Computed values

An O atom (bonded to 1 In and 3 Zn; 3.80 Å from the defect) at an O vacancy (charge 0; the missing O was bonded to 3 In and 1 Ga; nearest metals In at 1.8 Å, In at 2.0 Å, In at 2.2 Å, Ga at 2.4 Å and Ga at 3.3 Å) in InGaZnO4 in the amorphous phase was studied in LAK on r²SCAN geometries (remark: such values missed their lab check; a learned potential made the glass; the sign means little, as η is near 1), where its ¹⁷O QCC (C_Q) equals 1.28 MHz.